Calculated properties

| crystal | space group | case | functional | remark | result |
|---|---|---|---|---|---|
| H-doped stepped Mo(321) (one dopant atom on the Mo site 0.7 Å below the surface) | - | vacancy formation included, H at the side of the vacancy | BEEF-vdW on rescaled rev-vdW-DF2 geometries | the same calculation in rev-vdW-DF2 missed its lab check on pure metals; metastable, as the impurity lies lower away from the site | substitutional energy of H in place of Mo (H from ½ H$_2$ gas, Mo to bulk Mo) 0.89 eV; segregation energy relative to the equivalent site 4.0 Å below the surface (negative if this site is favored) -1.83 eV |
| amorphous In-Ga-Zn-O (In:Ga:Zn = 3:1:1) | - | O atom (bonded to 3 In and 1 Zn; 3.58 Å from the defect) at an O vacancy (charge 0; the missing O was bonded to 2 In and 2 Zn; nearest metals Zn at 1.6 Å, Zn at 1.8 Å, In at 1.8 Å, In at 2.5 Å and Zn at 3.7 Å) | LAK on r2SCAN geometries | such values missed their lab check; a learned potential made the glass | oxygen-17 quadrupolar coupling C_Q -1.62 MHz |
| Si$_3$H$_8$_ad → SiH$_3$SiH$_2$_ad + SiH$_3$_ad on I-precovered NbSi$_2$(10$\bar{1}$2) (Si-term., 5.2 I_ad/nm²) | - | lateral cell area: 1.53 nm² | rev-vdW-DF2 | this method missed its lab check on clean surfaces' barriers; DFT didn't follow the whole path | apparent activation barrier, referenced to the gas-phase reactant 0.35 eV |
| Al(CH$_3$CH(CH$_2$)CH$_3$)(Me-amd)* → Al(Me-amd)* + CH$_3$CH(CH$_2$)CH$_3$* on the Al/Ru-terminated RuAl(110) surface | - | Me-amd: N,N'-dimethylacetamidinate | rev-vdW-DF2 | this method puts whole depositions too far uphill | reaction energy with each species adsorbed separately -0.07 eV |
| reconstructed hydroxylated tetragonal SrTiO$_3$(001), SrO-terminated, with OH bridging two Sr and lattice OH, after replacing 1.7 OH per nm² by Cl | - | A = 1.21 nm² per surface cell | r2SCAN+rVV10 | from a provisional projection | avg. ICOHP (Sr–O back bonds, intact), before modification, surface Sr binding 1 added Cl -0.72 eV; mean ICOHP of the intact Sr–O back bonds after modification, for surface Sr bonded to 1 added Cl -0.73 eV |
| MgO | Fm-3m | Na on Mg's site next to Na on Mg's site, charge -1, spin 1/2, about C2v symmetry, nucleus: O with 4 Mg at 2.05 to 2.19 Å and 2 Na at 2.30 Å, with the most spin | r2SCAN on HSE06 geometries | HSE06, which gave the structure, may spread the hole too far; in a test radical the isotropic part was over 25% off the all-electron value | isotropic part of the ¹⁷O hyperfine tensor -54.4 MHz; ¹⁷O anisotropic hfi parameter (A∥ − a)/2 -74.3 MHz |
| RhCl₃(a) → RhCl₂(a) + Cl(a) on the Rh(111) surface with a preadsorbed aluminum density of 11.9 atoms/nm² | - | in-plane cell area 1.01 nm² | rev-vdW-DF2 | this method missed its lab check on clean surfaces' barriers; the search may have missed a lower arrangement of the layer; no saddle, as the path falls straight to the products; a reactant or product has no intact minimum | E$_{max}$ of the proposed path vs. gas-phase reactant -2.73 eV |
| cubic Y$_2$O$_3$ | Ia$\bar{3}$, #206 | Fe substitutional on Y, 0 charge state, spin-5/2, at the Y site with 6 O neighbors at an average distance of 2.28 Å, near-S$_6$ symmetry | r2SCAN on HSE06 geometries | - | net spin magnetization summed over all Fe sites 4.21 electrons; net spin magnetization summed over all O sites 0.75 electrons; net spin magnetization summed over all Y sites 0.04 electrons |
| amorphous-phase La$_2$Si$_2$O$_7$ | - | one N2 molecule | r2SCAN+rVV10 | not checked against measurements; a learned potential made the glass; in some cells a lower site may be missing | solution energy at the most stable site (relative to the free gas, negative if bound, median of 5 cells) 0.25 eV; dissolution energy at the most favorable site including zero-point energy (referenced to the free gas, negative for binding, median across 5 cells) 0.30 eV |
| polar orthorhombic (Pca21) HfO$_2$ with Sc on 6.25% of the cation sites and compensating vacancies on 1.56% of the O sites | - | (111) epitaxial film, biaxial strain of -3%, alloy modelled by one Hf$_{30}$Sc$_2$O$_{63}$ SQS, spatially uniform switching where the spacer layers turn polar and the polar layers turn into spacers | DFT (LDA) | the same calculation in r2SCAN+rVV10 missed its lab check; real films switch at far lower fields | forward intrinsic coercive field (maximum-slope estimate from the switching path) 13.3 MV/cm; intrinsic coercive field from max. dE/dP along the path, backward switching 10.1 MV/cm |
| gas-phase ion-pair formation e⁻ + HfMe(NMe2) → HfMe⁻ + NMe2⁺ (rearranged) + e⁻ | - | - | PBE0-D3(BJ)//ωB97X-D3(BJ) | not checked against measurements; the spin-orbit correction may lower a closed shell slightly too much | E$_{th}$ (thermochemical, 0 K) 9.57 eV |
| cubic diamond (C) | - | defect pair of a single vacancy and a H interstitial defect, charge state -2, Cs symmetry | PBEsol at r2SCAN's lattice | may depend on the cell's size and k-points | H–C bond length at the defect 1.123 Å |
| reaction Ni(CH2CHCH2)(Cp)* → Ni(Cp)* + CH2CHCH2* on Si-terminated NiSi2(111) precovered with 15.6 Si per nm² | - | lateral cell area: 1.15 nm² | optB88-vdW//rev-vdW-DF2 | the same calculation in rev-vdW-DF2 missed its lab check on clean surfaces' barriers; the surface itself rearranges; the layer rearranges into a lower form than its reference; the barrier may be far too high, as the path may not begin at the reactant's lowest pose; the path may rise further; only an estimate, as no saddle converged | forward activation barrier from the adsorbed reactant 0.80 eV |
| Nb$_4$N$_3$ (niobium nitride) | I4/mmm, #139 | K substitutional on Nb, lowest-energy inequivalent site | DFT (r2SCAN) | not checked against measurements | dissolution energy of K with elemental bulk K and Nb as reference states 4.07 eV |
| amorphous In-Ga-Zn oxide (In:Ga:Zn = 2:3:1) | - | O atom (bonded to 1 In and 3 Ga; 4.00 Å from the defect) at an O vacancy (charge +2; the missing O was bonded to 2 In and 2 Ga; nearest metals Ga at 2.2 Å, In at 2.4 Å, In at 2.5 Å, Ga at 3.0 Å and Ga at 3.3 Å) | LAK on r2SCAN geometries | such values missed their lab check; a learned potential made the glass | oxygen-17 quadrupolar coupling C_Q 2.72 MHz |
| antipolar Pbca HfO$_2$ co-doped with 3.12% Al and 3.12% Y on the cation sublattice and charge-compensated by 1.56% vacancies on the O sublattice | - | zero pressure, one Hf$_{30}$AlYO$_{63}$ SQS | HSE06 on r2SCAN+rVV10 geometries | not checked against measurements | calculated bandgap energy (counting any defect levels) 5.79 eV |
| cubic In$_2$O$_3$ | - | defect pair of a Ga substitutional on In and a Ga substitutional on In, charge-state-specific ground-state geometry | DFT (r2SCAN) | the pair may not be bound; not checked against measurements | relaxation volume of the defect with charge 0 -16.5 Å³; (dE_f/dε_∥)_min over orientations, (001) biaxial strain, tension positive, q = 0 163 meV/%; largest (most positive or least negative) strain derivative of the formation energy among defect orientations, (001) biaxial tension, q = 0 189 meV/%; lowest slope of formation energy vs. tensile strain among defect orientations, uniaxial stress along [110], charge 0 32 meV/%; strain derivative of the defect formation energy for uniaxial stress along [110] (tensile strain positive), charge state 0, maximum over defect orientations 78 meV/% |
| TiN(100) with Hf in place of one Ti atom 2.2 Å below the surface | - | - | BEEF-vdW on rescaled rev-vdW-DF2 geometries | the same calculation in rev-vdW-DF2 missed its lab check on pure metals | Hf_Ti defect formation energy with chemical potentials from solid Hf and solid Ti 0.45 eV; segregation energy relative to the equivalent site 4.2 Å below the surface (negative if this site is favored) 0.24 eV |
| AbC BcA-stacked parallel MgI$_2$ bilayer | - | atomic planes listed from the bottom, A/B/C for anions and a/b/c for cations | optB86b-vdW | not checked against measurements; sensitive to the choice of valence shells | stacking energy relative to AbC AbC 3.45 meV per unit cell; interlayer gap Δz between the interfacial atomic planes 3.527 Å |
| transition state for the gas-phase abstraction reaction Pt(CH$_3$)$_2$(CO)$_2$ + Cl → Pt(CH$_2$)(CH$_3$)(CO)$_2$ + HCl | - | on the doublet potential energy surface | ωB97X-D3(BJ) | - | absolute frequency of the imaginary mode 904 cm⁻¹; sum of Hirshfeld atomic charges Σq over the fragment from reactant 1 0.23 e; spin density summed over the first reactant's atoms 0.63 |
| freestanding (001)-oriented monoclinic ZrO$_2$ (P21/c) thin film with a thickness of 6 cation layers | - | (2×1) slab cell, clean, 1 Ba-for-Zr substitution and 1 V_O per 54 Å² surface unit cell, dopants in the surface cation plane | LDA on r2SCAN+rVV10 geometries | not checked against measurements | solution energy per Ba, taking up rock-salt BaO and giving off monoclinic ZrO$_2$ -1.775 eV per Ba; doping-induced change in the vacuum level difference (dopant-side surface minus opposite surface) -2.12 eV |
| Al-terminated Al$_3$Ta(110) with adsorbed Al(N(CH$_3$)$_2$)2(CH$_3$) | - | - | detailed balance with unit sticking on r2SCAN+rVV10//rev-vdW-DF2 | the same calculation in rev-vdW-DF2 missed its lab check on binding energies | log10(k$_{des}$/s⁻¹) at 400 °C -2.3 |
| reaction intermediate for cleavage of the Ga–P bond in Ga(OH)$_2$(H$_2$O)-PH$_2$ (GaP cluster model) by HF in aqueous solution | - | 3 further explicit waters, etchant at 1 mol/L, direct path with no adduct; at this point: with the bond whole and no new group other than water on the metal | ωB97M-V/SMD//B3LYP-D4 | - | Ga-P Wiberg bond order (bond to the leaving group) 0.47; charge of the central Ga in Knizia's intrinsic atomic orbital scheme 1.22 e; leaving P atom charge (IAO) 0.24 e |
| TiAl3 | I4/mmm | D022 structure, in tension along [100], other stresses relaxed | DFT (r2SCAN) | - | length of the most stretched Ti–Al bond at 0% tensile strain 2.869 Å; length of the most stretched Ti–Al bond at 1% tensile strain 2.880 Å; length of the most stretched Ti–Al bond at 2.5% tensile strain 2.898 Å; length of the most stretched Ti–Al bond at 5% tensile strain 2.930 Å; length of the most stretched Ti–Al bond at 7.5% tensile strain 2.966 Å; length of the most stretched Ti–Al bond at 10% tensile strain 3.004 Å |
| indium gallium oxide (amorphous, 2 In per 1 Ga) | - | In atom (neighbours O at 2.11, 2.13, 2.15, 2.24, 2.25 and 2.39 Å; nearest metal In at 3.35 Å; 3.11 Å from the defect) at interstitial H (charge +1; as a hydroxyl; nearest metals Ga at 2.4 Å, In at 2.6 Å, Ga at 2.9 Å, In at 2.9 Å and In at 3.1 Å) | LAK ΔSCF on r2SCAN geometries | not checked against measurements; a learned potential made the glass; without the cell's charged background, about 0.2 eV higher per unit of positive charge | E$_B$(In 3d) − ⟨E$_B$(In 3d, defect-free film)⟩ 0.38 eV |
| amorphous In-Ga-Zn oxide (In:Ga:Zn = 5:1:6) | - | O atom (neighbours Zn at 1.96 Å (which has 4 O), Zn at 2.00 Å (4 O), In at 2.14 Å (5 O), In at 2.35 Å (6 O)), defect-free, quenched sample 5 | DFT (r2SCAN) | not checked against measurements; a learned potential made the glass | O 1s binding energy shift in the initial-state approximation, relative to the O mean in the pristine film 0.04 eV |
| GaSb (gallium antimonide) | F$\bar{4}$3m, #216 | pure shear stress on the (110) plane in the [001] direction | DFT-PBEsol | the same calculation in r2SCAN missed its lab check | τ$_{ideal}$ (true shear stress, first peak) 7.77 GPa |
| C adatom sitting over a second-layer C, with a dangling bond and three Si back-bonds, near the SiO$_2$ interface on polar 4H-SiC faces | - | 0.5 Å into the amorphous SiO2 from interface 1, the Si face, (0001), of 4H-SiC against SiO2, total charge +1, reaction: among the atoms of C-H + H on an anion, a step that breaks C-H and C-H and forms C-C, Si-C and H-H | HISS | one path at one site in one model; a more direct path may be much lower; the climb out of an intermediate well exceeds this barrier; more than one step, with one saddle converged; the same calculation in HSE06 missed its lab check | reverse energy barrier 1.06 eV |
| baddeleyite-type HfO$_2$ | - | defect pair of a La substitutional on Hf and a Sn substitutional on Hf, charge 0, spin 1/2, about C1 symmetry, nucleus: O with 3 Hf at 2.05 to 2.12 Å, 2.7 Å from the atom with the most spin | hybrid DFT (HSE06) | - | smallest-magnitude principal value of the ¹⁷O hyperfine tensor -0.84 MHz; ¹⁷O A-tensor eigenvalue of intermediate magnitude -1.00 MHz; ¹⁷O principal hyperfine coupling constant (largest in magnitude) -14.4 MHz; core-polarisation term of the isotropic ¹⁷O HFCC 3.57 MHz |
| isolated system of two neutral lutetium atoms | - | interaction energy as a fraction of the bare internuclear repulsion, lowest state identified | scalar-relativistic r2SCAN | not checked against measurements | Coulomb screening function at an internuclear distance of 0.4 Å 0.0529; Coulomb screening function at an internuclear distance of 0.45 Å 0.0411; Coulomb screening function at an internuclear distance of 0.5 Å 0.0324; Coulomb screening function at an internuclear distance of 0.6 Å 0.0200; Coulomb screening function at an internuclear distance of 0.7 Å 0.0125; Coulomb screening function at an internuclear distance of 0.8 Å 0.00806 |
| gas-phase dissociative electron attachment e⁻ + AsMe2(NEtMe) → AsMe(NEtMe)⁻ + CH3 | - | - | CCSD(T)//ωB97X-D3(BJ) | not checked against measurements | E$_{th}$ (thermochemical, 0 K) 1.84 eV |
| Ir interstitial in a-ZnSnO$_3$ | - | averaged over the lowest-energy site in each cell | HSE06 on r2SCAN geometries | not checked against measurements; a learned potential made the glass; charge or spin leaves the guest in some cells; an electronic state is unsure; a charge between them is left out, as it didn't stay on the guest | ε(−/3+) − E$_v$ 2.37 eV |